[r2SCAN] (103) NdRu2P2 surface (I4/mmm, #139), outermost layer Ru, subsurface P: WF = 4.07 eV
[r2SCAN] (001) Ti2Mo2C3 surface (C2/m, #12), outermost layer Mo, subsurface C: WF = 3.75 eV
[r2SCAN] (111) SrBe13 surface (Fm-3c, #226), outermost layer 3 Be, subsurface Be: WF = 4.63 eV
[r2SCAN] (100) Ni3Pt5 surface (P4/mmm, #123), outermost layer NiPt3, subsurface Ni2Pt2: WF = 4.77 eV
[r2SCAN] (010) Zr3NiO surface (Cmcm, #63), outermost layer Zr, subsurface 2 Zr: WF = 3.98 eV
[r2SCAN] YNi6Si6 (P-4b2), (001) surface, ending in Y over 2 Si: WF = 3.07 eV
[r2SCAN] (001) YTi4N6 surface (Cmcm, #63), outermost layer YN, subsurface N: WF = 1.99 eV
[r2SCAN] (111) TiFeIrIn surface (F-43m, #216), outermost layer half a plane of Fe, subsurface Ti: WF = 3.86 eV